At the r²SCAN level, Mn13Ge2I24 (01-11) in P-3 (remark: perhaps lowered by a distortion) shows a surface energy of 0.08 J/m2.
According to r2SCAN+rVV10, InGaHf2Se6 in P3m1 has a magnetic moment of 0.00 μB/atom.
At the r²SCAN level, AlSi4C4N in Cmc21 shows a volume of 10.4 Å³/atom.
According to r²SCAN, LiLa3CdO6 in R-3c has a density of 7.03 g/cm³ and a cohesive energy of 5.86 eV/atom.
According to r²SCAN, Fe2Co3Si in P-3m1 has a shear modulus of 122 GPa and a Young's modulus of 308 GPa.
At the r²SCAN level, the (11-23) surface of Zr5N6 in P63/mmc shows a surface energy of 2.07 J/m2.
At the r2SCAN, with the LDA for the positron level, W3IrB3 in Cmcm shows a positron lifetime in the perfect crystal of 95 ps.
At the r²SCAN level, K2MoO4 in C2/m shows a formation energy of -2.28 eV/atom. When K2MoO4 (C2/m) is measured, the formation enthalpy is -1498.7 kJ/mol, or -2.219 eV/atom (298 K).
According to r²SCAN, Fe6Co4AuGa in P4/mmm has a formation energy of -0.13 eV/atom.
According to r²SCAN, Nb2Mo4C5 in C2/m has a bulk modulus of 248 GPa.
According to r²SCAN, LaSc(BO3)2 in P-1 has a density of 4.30 g/cm³, an energy above competing phases of 11 meV/atom and a cohesive energy of 7.04 eV/atom.
According to r²SCAN, Zr8O2N7 in P-3m1 has a shear modulus of 96 GPa and a Young's modulus of 235 GPa.
At the r2SCAN+rVV10 level, SnSb2Te in R3m shows a bulk modulus of 33 GPa.
According to r²SCAN, Li6O2Te in Fd-3m has a magnetic moment of 0.00 μB/atom.
At the HSE06 level, Cs4Ta3VN8 in P-4 shows a calculated band gap with spin-orbit coupling of 2.39 eV.
According to HSE06, Ca3ZnO4 in P2/m has a calculated band gap of 4.36 eV.
According to r²SCAN, InTiS2 in R-3m (no spin) has a volume of 21.4 Å³/atom.
According to r2SCAN+rVV10, the (201) surface of SbI in C2/m has a surface energy of 0.15 J/m2.
At the r²SCAN level, NaBaH3 in Pnma shows a volume of 16.2 Å³/atom.
According to r²SCAN, Si2Te3I2 in P-4 has an electronic permittivity by r2SCAN of 5.09.
According to r2SCAN+rVV10, Zn3Al in P63/mmc has a magnetic moment of 0.00 μB/atom.
At the revTPSS level, Hf3Os2AuHg in Cmmm shows a density of 17.39 g/cm³ and a states at Fermi level of 0.40 per eV per atom.
At the r2SCAN+rVV10 level, interstitial H in CdBiSb in P1 shows a change of the cell's net moment with one H atom added of 0.00 μB.
At the r²SCAN level, K2Au3Si4O8 (0001) in P6/mmm (remark: on the K side of (0001), next to Au) shows an energy of H2's fragments side by side in r2SCAN of 0.52 eV.
At the r²SCAN level, GdAg8Hg15CdGa7S32 in P1 shows a formation energy of -0.48 eV/atom.
At the r2SCAN+rVV10 level, In2TiTe4 in I-4 shows a formation energy of -0.44 eV/atom.
According to r²SCAN, Mn2FeRh4Sn (100) in Pmmn has a surface energy of 1.95 J/m2.
According to HSEsol, Cs16Ag7Bi8InBr48 in I4/m has a volume of 35.4 Å³/atom.
At the r²SCAN level, TiSi2N4 in P63/mmc shows a density of 3.63 g/cm³, an energy above competing phases of 175 meV/atom and a cohesive energy of 5.99 eV/atom.
At the r2SCAN+rVV10 level, Ge2TeSe in R3m shows a shear modulus of 21 GPa and a Young's modulus of 52 GPa.
According to r²SCAN, Ba6Zn6ZrS14 (211) in I4/mcm (remark: perhaps lowered by a distortion) has a surface energy of 0.59 J/m2.
At the r²SCAN level, HfCoSi in Pnma shows a spin polarisation of the current, negative for the minority spin of -11 %, a lowest plasma frequency of any direction of 1.80 eV, a highest plasma frequency of any direction of 1.91 eV, a resistivity times mean free path of 32.8 10⁻¹⁶ Ω m², a resistivity times mean free path, along the best axis of 30.3 10⁻¹⁶ Ω m² and a resistivity times mean free path, along the worst axis of 35.2 10⁻¹⁶ Ω m².